Calculated properties

[r2SCAN] AuAl2 (Fm-3m), cleavage on the (100) plane, fluorite-type structure, cut between atomic planes 1.50 Å apart, with Al outermost on one side and Au on the other (remark: not checked against measurements): relaxed cleavage energy (sum over both faces, 1×1 cell) = 3.35 J/m2, unrelaxed work of separation (both surfaces combined) = 3.45 J/m2, ideal cleavage strength (rigid separation) = 20.4 GPa, crack opening at the maximum of the traction–separation curve = 0.7 angstrom, unrelaxed work of separation per bond broken = 0.65 eV
[RPBE on rescaled r²SCAN geometries] AlTi (P4/mmm, #123), brittle cleavage parallel to the (001) crystallographic plane, L1_0 phase, Ti/Al terminations, interlayer spacing of 2.03 Å at the cleavage plane (remark: not checked against measurements; may be of another magnetic state): relaxed cleavage energy (sum over both faces, 1×1 cell) = 3.98 J/m2, unrelaxed work of separation (both surfaces combined) = 4.07 J/m2, maximum traction under rigid separation (estimated at the r2SCAN peak-traction opening) = 21.2 GPa